[DFT-r2SCAN] VN in P-6m2, Ru migration by the vacancy mechanism, on V's site, paired with a vacancy of V (remark: this method missed its lab check): extrinsic diffusion activation energy (fixed vacancy concentration) = 2.30 eV
[ωB97X-D3(BJ)] gaseous RuH(SiHCl2)(C2H5)Cp(CO): μ_tot = 4.58 D